{"compound": "GeK2O4Zn", "space_group": "Pca2_1", "method": "DFT-HSE06", "calculated band gap [eV]": 4.79}
{"compound": "Sc3Ir4Zn", "space_group": "P4/mmm", "system": "(104) surface", "method": "DFT (LDA)", "surface energy [J/m²]": 2.30}